Calculated properties

| compound | symmetry | system | functional | remark | result |
|---|---|---|---|---|---|
| reaction AlCpCl* → AlCl* + (Cp)* on Al-terminated NiAl(100) | - | - | rev-vdW-DF2 | this method puts whole depositions too far uphill; an adsorbate's ring lies on the surface, and has nearly left its metal | reaction energy (each species adsorbed separately) -0.76 eV |
| reaction cyclo[C(CH3)N(CH3)SiH2N(CH3)]* → SiH2N(C(CH3)(NCH3))(CH3)* on Ni/Si-terminated NiSi(010) (axes b < a < c) | - | - | harmonic transition-state theory on r²SCAN+rVV10//rev-vdW-DF2 | the same calculation in rev-vdW-DF2 missed its lab check on barriers | log10 of the forward rate constant in s⁻¹ (200 °C) 8.2; log10 of the forward rate constant in s⁻¹ (300 °C) 9.1; log10 of the forward rate constant in s⁻¹ (400 °C) 9.7; log10 of the backward rate constant in s⁻¹ (300 °C) 7.5 |
| Ga dangling bond (backed by two As and one O) with Zn in place of the Ga near the interface of Al2O3 on cation-terminated In0.5Ga0.5As(001) | - | 0.4 Å into the In0.5Ga0.5As from interface 1, the upper cation-terminated (001) face of In0.5Ga0.5As against Al2O3 | HSE | one site in one model; shallow levels aren't counted | stable charge across the gap of In0.5Ga0.5As 0.00 e |
| monoclinic ZrO2 | P21/c | Pd on Zr's site, charge +2, spin 1, about C1 symmetry, nucleus: Pd with 6 O at 1.94 to 2.10 Å, part of the defect, 1.99 Å from the atom with the most spin | PBEsol on HSE06 geometries | a lower, rearranged state exists | net spin on the atom (in its Voronoi cell) 0.173 electrons |
| zinc-blende GaP | F$\bar{4}$3m | point defect $\mathrm{As_{Ga}}$, in its lowest form at each charge | HSE | the same atoms are lower as another defect; not checked against measurements | isotropic principal value of the elastic dipole (positive if it expands the crystal) (charge +2, Fermi level at the valence band top) 2.3 eV |
| oxygen vacancy in amorphous gallium–tin–zinc oxide (Ga:Sn:Zn atomic ratio 1:2:4) | - | mean over sites, Fermi level at the conduction band minimum, against ½O2 | DD-PBE0 | a learned potential made the glass; not checked against measurements; some of its traps are shallow in r2SCAN, and may ionise in a larger cell | formation energy (charge 0) 3.43 eV |
| theta-Al$_2$O$_3$ | - | $\mathrm{Ga_{Al}}$-$\mathrm{Mg_{Al}}$ associate, charge +1, spin 1, on the Al site with 4 O at a mean 1.77 Å and the Al site with 6 O at a mean 1.93 Å, about C1 symmetry, nucleus: O with 2 Al at 1.83 to 1.97 Å and 1 Mg at 2.12 Å, with the most spin | r²SCAN on HSE06 geometries | in a test radical the isotropic part was over 25% off the all-electron value | isotropic ¹⁷O hyperfine coupling a -37.9 MHz; axial ¹⁷O hyperfine coupling b (A∥ = a + 2b) -47.4 MHz |
| ZrSi$_2$ | Cmcm | point defect $\mathrm{Au_{Si}}$, the lowest of the inequivalent sites, rich limits set by the pure elements or spontaneous vacancies, ignoring other compounds | r²SCAN | not checked against measurements | solution energy (Zr-rich, Au from bulk Au) -0.98 eV; solution energy (Si-rich, Au from bulk Au) -0.19 eV |
| α-cristobalite SiO$_2$(101) at a single-silanol coverage of 4.9 groups/nm² | - | etch step (*O)3SiF + HF(g) → (*O)2SiF2 + *OH (HF breaking the Si-O back bond; biaxially strained by +4%), 1.76 nm² cell | RPBE//r²SCAN+rVV10 | r2SCAN+rVV10 missed its lab check on barriers; a higher saddle may lie on the way | activation barrier (from the adsorbed state) 1.59 eV; transition-state energy (relative to the separated reactants) 1.17 eV; reverse barrier 0.94 eV |
| a-In–Ga–Zn–O with cation ratio In:Ga:Zn = 2:1:2 | - | O atom (bonded to 2 In, 1 Ga and 1 Zn; 2.62 Å from the defect) at interstitial H (charge -1; as H on metal; nearest metals Zn at 1.7 Å, Zn at 1.8 Å, In at 3.0 Å, Ga at 3.0 Å and In at 3.2 Å) | r²SCAN | not checked against measurements; a learned potential made the glass; usually not the lowest form at this charge; without the cell's charged background, about 0.2 eV higher per unit of positive charge; with the core hole its sign may differ | initial-state O 1s binding-energy shift (relative to its element's mean in the defect-free film) 0.17 eV; initial-state O 1s binding-energy shift (relative to the same atom without the defect) -0.32 eV |
| WF6 adsorbed on AlN(10-10), with one NH2 on each top Al and one H on each top N | - | coverage 1.08 per nm², reacted: split into WNH2F5 (with NH2 from the surface, on N) and F (on Al), 1 W-F bond opened | r²SCAN+rVV10 | not checked against measurements; other products may be lower | reactive adsorption energy from the gas (negative if exothermic) -1.95 eV |
| clean InP(110) | - | reaction Ga(CH3)3(g) → Ga(CH3)2* + CH3* (dissociative adsorption; Ga(CH3)2 goes to the P atom and CH3 to the In atom) at two top atoms that face each other across a trough (bare In and bare P), 1.47 nm² cell | rev-vdW-DF2//r²SCAN+rVV10 | r2SCAN+rVV10 missed its lab check on barriers | activation barrier (from the adsorbed state) 0.07 eV; transition-state energy (relative to the separated reactants) -0.95 eV; reverse barrier 0.02 eV; overall barrier (largest rise from any state to a later one) 0.07 eV |